We ran GGA-PBEsol on the Y-Mo-Al compound Y$_{2}$MoAl$_{3}$ (R$\bar{3}$m) (on the lattice of Sc2MoAl3) and found that its bulk resistivity × MFP, c direction is 14.64 10⁻¹⁶ Ω m².

When the Zr-Ti-Pd compound ZrTiPd (P4/mmm) is calculated with r²SCAN, the bulk resistivity × MFP, c direction is 19.89 10⁻¹⁶ Ω m².